Compound; Space group; Method; Remark; Result
tetragonal Zn2GeSe4; I-4; hybrid DFT (HSE06); -; magnetic moment 0.00 μ_B/atom
hexagonal ZnPtO2; P-6m2; DFT (r2SCAN); the magnetic order is undecided; magnetic moment 0.00 μ_B/atom
Ba3Ta4TcO15; P4/mbm; hybrid DFT (HSE06); -; calculated Eg 1.18 eV
HgAuTe2; R-3m; r2SCAN+rVV10; -; magnetic moment 0.00 μ_B/atom